Calculated properties

Within ωB97M-V//ωB97X-D3(BJ), the gas-phase ion-pair formation e⁻ + LaCl3(AsH3) → LaCl3⁻ + AsH3⁺ + e⁻ (remark: not checked against measurements) is found to have a thermochemical threshold energy at 0 K of 8.91 eV.
Within DFT-PBEsol, an ordered alloy formed by replacing 1 out of every 16 Si atoms with Mg in Si (Fd-3m) (electrically neutral F-43m cell of Si15Mg, tensile test along [111], fully relaxed apart from the imposed strain) (remark: the structure may change to another form before the highest stress) is found to have a true tensile stress (at 10% tensile strain) of 9.98 GPa, a true tensile stress (at 12.5% tensile strain) of 12.2 GPa, a true tensile stress (at 12.8% tensile strain) of 12.2 GPa, a true tensile stress (at 13.1% tensile strain) of 12.5 GPa, a true tensile stress (at 13.4% tensile strain) of 12.6 GPa and a true tensile stress (at 13.8% tensile strain) of 12.7 GPa.
Within ωB97M-V//ωB97X-D3(BJ), the gas-phase dissociation Si(NMe2)(OMe)3⁺ → Si(OMe)3⁺ + NMe2 (remark: not checked against measurements) is found to have a dissociation energy at 0 K of 2.72 eV.
Within ωB97M-V/SMD//B3LYP-D4, splitting of Si(CH3)(OH)2–OSiH3 (a cluster mimicking low-k organosilica) at the Si–O bond by HF2⁻ under aqueous conditions (3 additional explicit H₂O, etchant at 1 mol L⁻¹, associative reaction path) (remark: this method missed its lab check; the change with temperature is unreliable) is found to have a Gibbs energy barrier at 80 °C (largest rise from the reactants or any minimum reached first) of 68.6 kJ/mol and a log10 of the Eyring rate per bond in s⁻¹ (80 °C, 1 mol/L of etchant) of 2.7.
Pd2Al3 (P-3m1) (Al-rich by 0.2 at.%) was studied in RPBE + dilute-defect thermodynamics (remark: the same calculation in r2SCAN missed its lab check on diffusion in compounds), where its effective activation energy at 300 °C of diffusion by the Al vacancy, formation plus migration (in the basal plane) equals 2.87 eV, its effective activation energy at 300 °C of diffusion by the Pd vacancy, formation plus migration (in the basal plane) equals 2.40 eV, its effective activation energy at 300 °C of diffusion by the Al interstitial, formation plus migration (in the basal plane) equals 1.10 eV and its effective activation energy at 300 °C of diffusion by the Pd interstitial, formation plus migration (in the basal plane) equals 2.66 eV.
The reaction MoF6 → MoF5* + F* (dissociative adsorption) on bare Mo(110) surface (1.12 nm² simulation cell) was studied in RPBE//r²SCAN+rVV10 (remark: r2SCAN+rVV10 missed its lab check on barriers; a barrierless path may exist; a higher saddle may lie on the way; a lower path may exist; a structure isn't fully relaxed; other bonds change too; the path was followed in a higher electronic state; the saddle covers only a later part of the step), where its activation barrier (from the start of the path) equals 2.24 eV, its transition-state energy (relative to the separated reactants) equals -1.46 eV and its reverse barrier equals 1.85 eV.
CHC on the Si-terminated IrSi(011) surface (axes b < a < c) was studied in rev-vdW-DF2 (remark: this method missed its lab check), where its formation energy (against CH4(g) and H2(g)) equals 3.19 eV.
the reaction NiCl(g) → Ni(g) + Cl(g) was studied in r²SCAN-D4//ωB97X-D3(BJ) (remark: not checked against measurements; the double hybrid and the other functionals disagree; an electronic state is unsure), where its bond dissociation energy at 0 K equals 3.80 eV.
oxygen vacancy in amorphous In–Ga–Zn–O (In:Ga:Zn = 3:2:1) (174-atom model no. 4, E_F = E_CBM, chemical potential from ½O2) was studied in DFT (r2SCAN) (remark: a learned potential made the glass; not checked against measurements), where its formation energy at the most stable site (charge +2) equals 1.58 eV and its formation energy at the most stable site (charge 0) equals 2.75 eV.
The reaction Ru(EtCp)2 → Ru(EtCp)* + EtCp* (Ru(EtCp)2 = bis(ethylcyclopentadienyl)ruthenium) on wz-CoO(0001) with 5.7 bridging OH nm⁻², as a model of the native oxide on cobalt (lateral cell area 1.40 nm², under 10 Pa of gas) was studied in transition-state theory on rev-vdW-DF2//r²SCAN+rVV10 (remark: this method missed its lab check on sticking probabilities; a lower path may exist; the product can fall back, so it assumes a further step that takes 1 s; the saddle covers only part of the step; this method nearly closes the oxide's gap; with estimated vibrations), where its log10 of the net rate per site in s⁻¹, ignoring competing reactions (150 °C) equals -24.6, its log10 of the net rate per site in s⁻¹, ignoring competing reactions (250 °C) equals -22.6, its log10 of the net rate per site in s⁻¹, ignoring competing reactions (350 °C) equals -21.3 and its log10 of the net rate per site in s⁻¹, ignoring competing reactions (450 °C) equals -20.3.
heavily doped InP (F-43m) with 3.7% substitution of P by Si ([Si] = 7.3×10²⁰ cm⁻³) (neutral dopants in a periodic supercell, lattice constants fixed at the undoped r2SCAN+rVV10 values, without SOC) was studied in TASK on r²SCAN geometries (remark: the same calculation in HSE06 missed its lab check), where its rise of the absorption edge equals 0.229 eV, its optical effective mass of the holes equals 0.510 m_e and its unscreened plasma energy equals 1.40 eV.
The complex formed by B substituting for Si and a vacancy on the C sublattice in 4H-SiC (4H host, C1-symmetric defect of net charge -1) was studied in HSE06 at r²SCAN's lattice, where its mean distance from B to 3 C neighbours (for the defect's B) equals 1.636 Å.